Calculated properties

LDA run on Zn₃N₂ (zinc nitride) in Fmmm, no. 69 (remark: doubtful: it includes the strain energy of another functional's geometry) finished: heat of formation = 0.11 eV per atom [lab value: Zn3N2 (cubic D5_3 type, Ia-3): formation enthalpy = -22.2 kJ/mol (298 K)]
PET-OMat-S (machine-learned potential) run on NbW4V5 in P4/mmm finished: heat of formation = -0.04 eV per atom
optB88-vdW run on ordered K₀.₅Li₀.₅Sn₂I₅ in I422, no. 97 finished: heat of formation = -1.05 eV per atom
PBEsol run on LaScAg₂Cd₂As₄ in P3m1, no. 156 finished: heat of formation = -0.57 eV per atom
SOGGA11 run on ordered SrZr₀.₅Ti₀.₅O₃ in C2/m, no. 12 finished: heat of formation = -2.76 eV per atom
PET-OMat-S+D3(BJ) (machine-learned potential) run on La₂S₂Se in R-3m, no. 166 finished: heat of formation = -2.10 eV per atom
PBEsol run on CuHgScTe₃ in Cm, no. 8 finished: heat of formation = -0.42 eV per atom
MS1 run on Mg₂Pb₂Zn₃S₇ in Cm, no. 8 (remark: doubtful: it includes the strain energy of another functional's geometry) finished: heat of formation = -0.83 eV per atom